Computed values

the study of doping limits (r2SCAN, against HSE06's band edges) run on Cu₄ZnGe₂S₇ (space group Cc) finished: n-type Fermi-level pinning position below the conduction band edge = 0.98 eV, p-type doping limit above the VBM = 0.31 eV, larger of the n-type and p-type doping limits = 0.98 eV
r2SCAN+rVV10 run on Ca₂LaTaO₆ (space group Pc) finished: atomic volume = 13.5 A^3/atom